Task: estimate the r²SCAN result for vacancy-mediated platinum diffusion in hexagonal pentatitanium trisilicide (P63/mcm) (on Ti's site, paired with a vacancy of Ti, rich limits set by the pure elements or spontaneous vacancies, ignoring other compounds) (remark: this method missed its lab check; a lower electronic state may exist; diffusion in real samples may be far faster).
Answer: Ea for diffusion, equilibrium cv, Ti-rich 5.18 eV and Ea for diffusion, equilibrium cv, Si-rich 3.88 eV

Task: estimate the RPBE on r2SCAN geometries result for Zn migration by the vacancy mechanism in TaC (Fm-3m) (on C's site, paired with a vacancy of C, rich limits set by the pure elements or spontaneous vacancies, ignoring other compounds) (remark: the same calculation in r2SCAN missed its lab check; diffusion in real samples may be far faster).
Answer: Ea for diffusion, equilibrium cv, Ta-rich 2.86 eV and Ea for diffusion, equilibrium cv, C-rich 3.27 eV